Computed values

PBE0-D3(BJ) gives gaseous LaBr2 a central-atom-to-ligand La-Br distance of 2.700 angstrom, an IAO partial charge of the central La atom of 0.67 e and a q(La) of the central atom from Bader analysis of 1.36 e.
ωB97X-D3(BJ) predicts that gaseous LaBr (name: lanthanum monobromide) (remark: a ground state's spin is unsure) has an internuclear separation R(La–Br) of 2.662 angstrom.